Calculated properties

amorphous InGaZnO4 of low density (5.24 g/cm³), O atom (bonded to 1 In and 2 Ga; 2.84 Å from the defect) at an O vacancy holding one H (charge -1; as H on metal; the missing O was bonded to 2 Ga and 1 Zn; nearest metals Ga at 1.7 Å, Ga at 1.8 Å, Zn at 3.1 Å, Zn at 3.3 Å and In at 3.4 Å)
functional: LAK on r2SCAN geometries
remark: such values missed their lab check; a learned potential made the glass; metals trap two of the electrons, and in HSE06 such forms are almost never as stable as charge +1
NQCC C_Q for ¹⁷O: 4.11 MHz